## VBaRbF6 (P3m1, #156)
r²SCAN+U results
magnetic moment per atom: 0.22 Bohr magnetons per atom